CsHfTa16Bi2 (P4mm)
functional: r2SCAN+rVV10
ΔHf: -0.02 eV per atom

monoclinic Cd11InNTe15Zn4 (Cm), no spin
functional: HSEsol
ΔHf: -0.47 eV per atom